Simulation summary

| crystal | symmetry | system | observed | functional | remark | result |
|---|---|---|---|---|---|---|
| cubic IrRbAgKH₆ | F4̄3m | - | - | r2SCAN meta-GGA | - | lowest optical-branch frequency at the BZ center (negative for an imaginary mode) -405.5 cm^-1; orientationally averaged electronic relative permittivity εr,∞ 4.336; static refractive index n(0) averaged over directions 2.082; birefringence n∥ − n⊥ relative to the optic axis 0.000 |
| stannite HgCu₂GeS₄ | - | (110) plane strained biaxially by +1% | - | DFT (PBEsol) | - | strain energy 1.647 meV per atom; direction-averaged in-plane stress σip (positive for tension) 1.343 GPa |
| BaO2 | Immm | - | BaO2 (I4/mmm): refractive index 1.775 (at 589 nm, middle principal value) | r2SCAN meta-GGA | - | lowest optical-branch frequency at the BZ center (negative for an imaginary mode) 94.55 cm^-1; orientationally averaged electronic relative permittivity εr,∞ 3.208; static refractive index n(0) averaged over directions 1.791 |
| LiScNiSi | F-43m | -1.2% biaxial strain in the (001) plane | - | BLYP | - | strain energy 2.194 meV per atom; direction-averaged in-plane stress σip (positive for tension) -2.238 GPa |
| tetragonal In₃Zr | I4/mmm | - | - | HSE06 hybrid DFT | - | volume 22.3 Å³ per atom |
| CaFe2O4-type In₂SrO₄ | - | (010) plane strained biaxially by -1% | unstrained In2SrO4 (tunnel structure, Pnma): band gap 3.6 eV | M05 | - | calculated electronic band gap 4.51 eV |
| trigonal Cd₂MgS₃ | P3̄m1 | - | - | r2SCAN meta-GGA | - | lowest optical-branch frequency at the BZ center (negative for an imaginary mode) 77.86 cm^-1; orientation-averaged phonon thermal conductivity at 300 K 2.262 W/m·K; lattice thermal conductivity κ⊥ (normal to c) at 300 K 2.351 W/m·K; lattice thermal conductivity κL along c at 300 K 2.086 W/m·K; mean κ_lat of the monoisotopic crystal at T = 300 K 2.273 W/m·K |
| tetragonal Ga₂IrRhBa | I4̄m2 | - | - | DFT (PBEsol) | - | formation energy from the elements -0.55 eV/atom |
| rhombohedral Al₄Nb | R3̄m | - | - | optB88-vdW | without LO-TO splitting | maximum zone-center phonon frequency (no LO-TO splitting) 341 cm^-1 |
| monoclinic Sn₂ZnMgSe₃Te | Cm | - | - | HSE06 hybrid DFT | - | volume 28.0 Å³ per atom |
| rhombohedral Pt₃IrCa₂ | R3̄m | - | - | HSE06 hybrid DFT | - | lowest optical-branch frequency at the BZ center (negative for an imaginary mode) 71.83 cm^-1 |
| hexagonal Sc₂Ge | P6₃/mmc | - | - | DFT (PBEsol) | - | lowest optical-branch frequency at the BZ center (negative for an imaginary mode) 119.2 cm^-1 |
| Mg4GeTe3S2 | Cm | - | - | EV93 | - | electron effective mass 0.36 m0 |
| CaAgZnSi2 | I-4m2 | +3% biaxial strain in the (001) plane | - | HSE06 hybrid DFT | doubtful | strain energy 14.84 meV per atom |
| tetragonal NbSr₂O₄ | I4/mmm | -1% uniaxial strain parallel to [110] | - | DFT (PBEsol) | - | volume 14.3 Å³ per atom |
| tetragonal SbSO | I4/mmm | - | - | DFT-LDA | without LO-TO splitting | maximum zone-center phonon frequency (no LO-TO splitting) 508 cm^-1 |